Compound & System & Theory & Effective coordination number of gallium & Mean bond length around Ga [Å] & Effective coordination number of lithium & Mean bond length around Li [Å] & Effective coordination number of titanium & Mean bond length around Ti [Å] \\
\hline
zinc-blende-type GaN alloyed with Li and Ti at cation fractions of 4.17% and 8.33%, respectively & stress-free, one quasi-random Ga42Ti4Li2N48 cell & r2SCAN+rVV10 & 3.9 & 1.943 & 3.9 & 2.026 & 4.0 & 1.922 \\